Calculated properties

D022 NbAl3 in I4/mmm was studied in DFT-r2SCAN, where its V/N equals 15.8 Å³/atom.
Nb2Pt2GaAl in P-4m2 was studied in DFT-HSE06, where its theoretical band gap E_g equals 0.74 eV.
CdZnGe2O6 in #148 was studied in DD-r²SCANH with spin-orbit coupling, where its excess of the smallest direct bandgap over the fundamental bandgap at the DD-r2SCANH level equals 0.17 eV.
Within rev-vdW-DF2, (S2Cl2)(I2) in #15 is found to have a V/N of 36.5 Å³/atom.
Rb2MgSiO4 in #82 was studied in DFT (LDA), where its formation enthalpy equals -2.72 eV/atom.
Within DFT-r2SCAN, NaCuIn2S4 in I-4 is found to have a V/N of 23.8 Å³/atom.
Within r²SCAN, from the optical spectrum, Hf2Si in I4/mcm is found to have an intraband plasma energy ħω_p of 3.61 eV.
Li2Mg2HfTeSe4 in #12 was studied in DFT-r2SCAN, where its mass per unit volume equals 5.21 g/cm^3 and its cohesive energy E_c equals 3.88 eV/atom.
Within r²SCAN+rVV10, K2NiS2 in #72 is found to have a largest atom-resolved magnetic moment of 1.31 μ_B and a J_s of 0.00 T.
Within r²SCAN, from the optical spectrum, LuCo2Si2 in #139 is found to have an intraband plasma energy ħω_p of 4.17 eV.
Within DFT-r2SCAN, NaInSn6 in #225 is found to have a V/N of 26.7 Å³/atom.
Within DFT-r2SCAN, SrMg4Se5 in #44 is found to have a formation enthalpy of -1.54 eV/atom.
Experiment gives Li3BO3 (P21/c) a static permittivity of 5 (ceramic, microwave frequency, sintered at 600 C). Within r²SCAN+rVV10, lithium orthoborate in #176 is found to have a low-frequency dielectric constant of 4.3.
Within r²SCAN+rVV10, CsAu2Cd2 in #139 is found to have a transport spin polarization (negative if minority spins dominate) of 0.0 %, a root-mean-square Fermi speed ⟨v_F²⟩^(1/2) of 8.45 10⁵ m/s, a lowest plasma frequency ω_p along any direction of 4.58 eV, a resistivity scaling figure of merit ρ_0 × λ of 19.7 10⁻¹⁶ Ω m², a ρλ along the best axis of 19.2 10⁻¹⁶ Ω m² and a worst-axis ρλ product of 20.8 10⁻¹⁶ Ω m².
Within DD-r²SCANH with spin-orbit coupling, Ga3SbSe2Br2 in Imm2 is found to have a theoretical band gap E_g of 2.08 eV.
thallium(I) hydroxide in #4 was studied in DD-r²SCANH with spin-orbit coupling, where its excess of the smallest direct bandgap over the fundamental bandgap at the DD-r2SCANH level equals 1.07 eV.
Within DFT-r2SCAN, VReSi4 in #22 is found to have a formation enthalpy of -0.35 eV/atom.
Within r²SCAN+D4, AuSiP in #160 is found to have a magnetic moment of 0.00 Bohr magnetons per atom.
Eu2SnCl6 in #189 was studied in r²SCAN+rVV10, calibrated, where its tin-119 chemical isomer shift equals 4.42 mm/s.
Within DFT-r2SCAN, Li5H in I4/mmm is found to have a mass per unit volume of 0.61 g/cm^3, a cohesive energy E_c of 1.80 eV/atom and a total DOS at the Fermi energy of 0.415 per eV per atom.
Within r²SCAN+rVV10, KMgHF2 in #99 is found to have a formation enthalpy of -2.54 eV/atom.
Sr2AsCl in C2/c was studied in G₀W₀@r²SCAN (with r²SCAN's spin-orbit coupling added), where its theoretical lowest direct energy gap at the G0W0 level including spin–orbit interaction equals 2.57 eV and its theoretical energy difference between the lowest direct and fundamental quasiparticle gaps (G₀W₀ including spin–orbit coupling) equals 0.00 eV.
CsHSe in #129 was studied in DFT-r2SCAN, where its decomposition energy (negative if stable) equals 21 meV per atom.
Sr2PdH4 in #62 was studied in DFT-r2SCAN, where its theoretical band gap E_g equals 2.06 eV.
Within DFT-HSE06, Sc3Ga5O12 in #230 is found to have a theoretical band gap E_g of 5.45 eV.
KSnAs in #186 was studied in r²SCAN+rVV10, averaged at 300 K, where its ⟨m_h*⟩ equals 0.41 m_e.
RbCuSe in #63 was studied in r²SCAN+rVV10, where its theoretical smallest valence-to-conduction band separation at the same k-point equals 2.26 eV.
ZrO2 in P42/nmc was studied in perturbation theory for the Raman spectrum (r²SCAN, on vdW-DF3-opt2's modes), where its scattering efficiency S of the strongest band at Raman shifts from 700 to 1400 cm⁻¹ equals 0.0 10⁻⁹ per cm and steradian and its Raman efficiency summed over all non-longitudinal modes between 700 and 1400 cm⁻¹ equals 0.0 10⁻⁹ per cm and steradian.
BaLa2ZnO5 in #140 was studied in PBEsol, of the electrons alone, at long wavelengths, where its n equals 2.216 and its refractive index anisotropy (Δn) equals 0.028.
When TiO2 (tetragonal) is measured, the thermal conductivity is 8 W/(m K). TiO2-II in Pbcn (temperature: 300) was studied in Boltzmann equation in PET-MAD (on a structure that the potential relaxed and DFT didn't), where its average lattice thermal conductivity at 300 K from the Boltzmann transport equation with a machine-learned potential equals 6.60 W/m-K, its maximum directional lattice thermal conductivity κ_lat at T = 300 K (BTE with MLIP force constants) equals 7.80 W/m-K, its κ_L along the lowest-κ direction at 300 K (MLIP, BTE) equals 5.20 W/m-K, its lattice thermal conductivity anisotropy ratio κ_max/κ_min at 300 K (BTE, machine-learned potential) equals 1.52, its average isotopically pure lattice thermal conductivity at 300 K (BTE, machine-learning potential) equals 6.60 W/m-K and its mean ratio of phonon linewidth to phonon frequency at 300 K from the Boltzmann equation with MLIP force constants equals 3.3 %.
Within DFT-r2SCAN, Mo3P2S2 in R3m is found to have a mass per unit volume of 5.95 g/cm^3, a decomposition energy (negative if stable) of 33 meV per atom, a cohesive energy E_c of 5.02 eV/atom and a total DOS at the Fermi energy of 0.30 per eV per atom.
Within r²SCAN+rVV10, averaged at 300 K, In2ONCl in #166 is found to have a ⟨m_h*⟩ of 2.17 m_e.